Calculations on the neutral point defect Va_Ti (4-fold site) in ZnTi₄N₂ (Cmcm) (42-atom cell) with SG4 yield a DOS within ~0.4 eV of EF of 0.539 states/eV per atom.

With HSE06, we obtain for the (100) surface of ordered Ga₀.₆Al₀.₄Sb (C2) (14.5 Å film) a conduction band minimum below the vacuum level of 4.28 eV.

With HSE06, we obtain for Cd₃PbSe₂Te₂ (Amm2) a theoretical Eg^dir of 2.053 eV.

Calculations on the (100) surface of Sn₃PdBa (I4mm) (7.3 Å film) with vdW-DF-cx yield a DOS within ~0.2 eV of EF of 0.533 states/eV per atom.

With HSE06+D3(BJ), we obtain for Hf₅S₆Se₂Te₂ (Cm) a theoretical width of the largest electronic gap close to EF of 0.630 eV and a theoretical highest occupied to lowest unoccupied eigenvalue gap of 0.630 eV.

Calculations on the neutral point defect Va_Ag in AgCs₂F₅ (P4/mmm) (32-atom cell, from the pure elements) with PBEsol (remark: doubtful: the cell isn't fully relaxed) yield a defect formation energy of 4.36 eV.

With PBEsol, we obtain for the (100) surface of BaBF₅ (Pmn2₁) (7.4 Å film) a conduction band minimum below the vacuum level of 1.59 eV.

With PET-MAD-S 1.6 (machine-learned potential), we obtain for the neutral point defect Hᵢ in Al₃GaPt₄La₂ (P-4m2) (40-atom cell, from the pure elements) a defect formation energy of 0.01 eV.

With r2SCAN, we obtain for a vanadium-for-Fe substitution in L12 Pd₃Fe (1 in 8) a substitutional energy of -0.47 eV.

Calculations on the point defect Mg_Al (11-fold site) in Al₃Cu₂ (P-3m1) (1 in 18) with r2SCAN+SOC (remark: doubtful: it includes the strain energy of another functional's geometry) yield a substitutional energy of 0.03 eV.

With r2SCAN, we obtain for SrLa2P (Cm) a cell length a of 7.232 Å, a b of 4.175 Å and a lattice parameter c of 10.94 Å.

Calculations on Cl substituting for S in Al2SSe2 (I41md) (1 in 6) with r2SCAN+rVV10 yield a theoretical highest occupied to lowest unoccupied eigenvalue gap of 0.000 eV.

Calculations on AlGaBaS₄ (P4/nbm) with DD-r2SCANH yield a theoretical bandgap of 4.58 eV.

Calculations on Cd₁₅YSe₁₆ (Im-3m) with TM yield a DOS within ~0.4 eV of EF of 0.070 states/eV per atom.

With PBEsol, we obtain for the point defect Os_Fe in AlFe (Pm-3m) (1 in 16) a substitutional energy of 0.14 eV.

With HSE06, we obtain for the (110) surface of Bi₂SnZn (I-42d) (6.9 Å film) (remark: doubtful) a theoretical Eg^dir of 0.600 eV.

With GW (G0W0 from PBEsol), we obtain for the point defect Ta_Li in ilmenite-type NbLiO₃ (1 in 8) a theoretical width of the largest electronic gap close to EF of 3.101 eV and a theoretical highest occupied to lowest unoccupied eigenvalue gap of 1.546 eV. Measurements on undoped NbLiO3 (R3c) find an optical gap of 3.85 eV (single crystal, congruent composition, absorption edge at 322 nm).

Calculations on the (001) surface of Ca4O3F2 (C2/m) (14.3 Å film) with HSE03 yield a VBM depth below vacuum of 5.93 eV.

Calculations on the point defect Zr_Hf (next to 4 C and 2 N) in NbHf₂CN₂ (I4mm) (1 in 10) with HSE06 yield a DOS within ~0.4 eV of EF of 0.256 states/eV per atom.

With WC, we obtain for the (110) surface of HfSc₂Mg (P4/mmm) (9.0 Å film) a DOS within ~0.2 eV of EF of 1.240 states/eV per atom.

With r2SCAN, we obtain for Co₂N (Pbcn) a DOS within ~0.4 eV of EF of 0.919 states/eV per atom.

With WC, we obtain for the (11-20) surface of FeRuSrO₆ (P312) (10.1 Å film) (remark: doubtful) a vacuum work function of 5.44 eV.

With r2SCAN, we obtain for Mg substituting for Ga (site 2 of 3) in In2Ga3P3As2 (Cm) (1 in 9) a cell length a of 7.018 Å, a b of 4.056 Å, a lattice parameter c of 16.76 Å, a mean dopant–neighbour distance over the 4 closest atoms of 2.543 Å and a change in average atomic volume of 0.853 %.

With GFN1-xTB (tight binding), we obtain for the point defect N_C (next to 4 Si) in ordered Ge₀.₅Si₂.₅C (P3m1) (1 in 8) a DOS within ~0.4 eV of EF of 0.226 states/eV per atom.

With PBEsol, we obtain for Br substituting for O in Mg2VO4 (Fd-3m) (1 in 16) a cell length a of 8.493 Å, a mean dopant–nearest-neighbour distance of 2.481 Å and a change in average atomic volume of 6.071 %.

With optB88-vdW, we obtain for the (111) surface of Cu3Au-type Ir₃Ti (6.6 Å film) a vacuum work function of 5.34 eV.

With PBEsol, we obtain for WTi₂ (I4/mmm) a formation energy per atom of 0.03 eV atom⁻¹.

Calculations on the point defect Se_Br (next to 3 Pb) in a sheet of Pb₂CaBr₆ (1 in 18) with r2SCAN+rVV10 yield a net spin magnetization integrated over the cell of 1 μ_B and a maximum site-projected spin moment of 0.433 μ_B.

Calculations on the (110) surface of AlCoTi (Cmcm) (10.9 Å film) with optB86b-vdW yield a vacuum work function of 3.62 eV.

With PET-OMAD-S (machine-learned potential), we obtain for In₂Pt₃PdCa₄ (P1) a bulk modulus of 72 GPa.

With optB88-vdW, we obtain for the neutral point defect Va_Ag in AgAu₂Pd₆ (C2/m) (36-atom cell) a DOS within ~0.4 eV of EF of 1.315 states/eV per atom.

With HSE06, we obtain for Hf substituting for Mg in wurtzite MgSe (P63mc) (1 in 24) a theoretical width of the largest electronic gap close to EF of 3.360 eV, a theoretical highest occupied to lowest unoccupied eigenvalue gap of 0.218 eV, a net spin magnetization integrated over the cell of 2 μ_B and a maximum site-projected spin moment of 1.190 μ_B. Measurements on undoped MgSe (zincblende, F-43m) find a band gap of 4.0 eV.